Computed values

the reaction Ir(C2H4)2(acac)* → Ir(C2H4)2* + acac* on Ir(100), acac: acetylacetonate / rev-vdW-DF2 (remark: it probably has a faster way to split; DFT didn't follow the whole path) / d$_{TS}$(Ir-O), breaking bond: 2.42 angstrom / TS imaginary mode frequency with a frozen slab (absolute value): 72 cm^-1 / net atomic Bader charges summed over the adsorbate in the transition state: -0.33 e / ΔZPE‡ (forward): -0.06 eV